At the DFT-r2SCAN level, TlVO2F2 (Ama2) shows a net moment of 0.00 μB per atom. According to DFT-r2SCAN, trigonal LiCu3Ga2 (P-3m1) has a net moment of 0.00 μB per atom. At the r2SCAN+rVV10 level, orthorhombic AcZrO2N (Pnma) shows a net moment of 0.00 μB per atom. According to DFT-r2SCAN, rhombohedral NaThS2 (R-3m) has a net moment of 0.00 μB per atom. According to DFT-PBE, hexagonal Ti3Mo2Ga3H (P6_3/mcm) has a net moment of 0.04 μB per atom. According to DFT-r2SCAN, hexagonal Zr3Ta2Al3B (P6_3/mcm) has a net moment of 0.00 μB per atom. At the DFT-PBEsol level, perovskite-type RbNbO3 (Amm2) shows a net moment of 0.00 μB per atom. According to DFT-r2SCAN, tetragonal BeSn4O2(BO3)2 (P-4) has a net moment of 0.00 μB per atom. At the DFT-r2SCAN level, antiperovskite Sr3GeO (Pnma) shows a net moment of 0.00 μB per atom. At the r2SCAN+rVV10 level, rhombohedral Sr2Hg2Te (R-3m) shows a net moment of 0.00 μB per atom. At the DFT-r2SCAN level, cubic TaPtIn (F-43m) shows a net moment of 0.00 μB per atom. At the DFT-r2SCAN level, rhombohedral ordered Hf0.5Ti0.5Cl (R3m) shows a net moment of 0.00 μB per atom. According to r2SCAN+D4, orthorhombic Zn(OH)2 (P2_12_12_1) has a net moment of 0.00 μB per atom. At the r2SCAN+rVV10 level, monoclinic Be2AlTe2Cl3 (C2) shows a net moment of 0.00 μB per atom. At the r2SCAN+rVV10 level, tetragonal Cs2AgBiBr6 shows a net moment of 0.00 μB per atom. At the r2SCAN+rVV10 level, monoclinic CaHg2O2 (C2/m) shows a net moment of 0.00 μB per atom. According to r2SCAN+rVV10, Cs2LiCeCl6 (Fm-3m) (remark: the magnetic order is undecided) has a net moment of 0.10 μB per atom. At the DFT-r2SCAN level, tetragonal Li2LaP2 (I4/mmm) shows a net moment of 0.00 μB per atom. At the r2SCAN+rVV10 level, monoclinic CaTi2O4 (C2/m) shows a net moment of 0.00 μB per atom. At the DFT-PBEsol level, tetragonal Ca3Pd2H7 (I4/mmm) shows a net moment of 0.00 μB per atom. At the r2SCAN+rVV10 level, monoclinic K2TeSe4 (C2/m) shows a net moment of 0.00 μB per atom. At the r2SCAN+rVV10 level, monoclinic Na2LiI3Br2 (C2/m) shows a net moment of 0.00 μB per atom. According to r2SCAN+rVV10, trigonal Li4Mg2CS2 (P-3m1) has a net moment of 0.00 μB per atom. At the r2SCAN+rVV10 level, TiTa6W (P4/mmm) shows a net moment of 0.00 μB per atom. At the rev-vdW-DF2 level, 6R-CaGe2 (R-3m) shows a net moment of 0.00 μB per atom. According to r2SCAN+rVV10, Tl2I3Br (I4mm) has a net moment of 0.00 μB per atom. According to DFT-r2SCAN, cubic Tb3InN (Pm-3m) (remark: 4f moments left out) has a net moment of 0.00 μB per atom. At the DFT-r2SCAN level, MgBe13 (Fm-3c) shows a net moment of 0.00 μB per atom. According to r2SCAN+rVV10, SrCu2O2 (I41/amd) has a net moment of 0.00 μB per atom. At the DFT-PBEsol level, monoclinic K2MoO4(CO2) (C2) shows a net moment of 0.00 μB per atom. At the DFT-r2SCAN level, BaCaAl2Si2 (P-6m2) shows a net moment of 0.00 μB per atom. According to DFT-r2SCAN, Bi2WO6 (Aea2) has a net moment of 0.00 μB per atom.